r2SCAN+rVV10 run on h-BN (P63/mmc), H on N's site finished: Bader charge of the H atom in charge state +2 = -0.61 e, Bader charge of the H atom in charge state 0 = -0.68 e, Bader charge of the H atom in charge state -1 = -0.68 e
r2SCAN run on Si₂CN₄ (silicon carbodiimide nitride) (Aea2, No. 41), H_N, Wyckoff 8b site, 1-fold coordinated by C, mean neighbour distance 1.21 Å finished: Bader charge of the H atom in charge state +2 = 0.38 e, Bader charge of the H atom in charge state 0 = -0.70 e, Bader charge of the H atom in charge state -2 = 0.03 e